With r2SCAN+U, we obtain for Mn4CrF10 (R-3m) a me* (DOS) of 0.55 m_e, a CB effective density of states at 300 K of 1e+19 cm^-3, a separation between the lowest conduction band and the next one of the same spin of 0.12 eV, an effective hole mass of 4.9 m_e, a valence band DOS mass of 7.8 m_e and an effective valence band density of states (300 K) of 5.5e+20 cm^-3.